Formula & Space group & Case & Functional & Total magnetic moment per cell [μ_B] & Largest single-site spin moment (m_max) [μ_B] \\
\hline
orthorhombic sodium hydrogen fluoride & Pnnm, No. 58 & neutral Na vacancy, 32-atom cell & TASK & 1 & 0.144 \\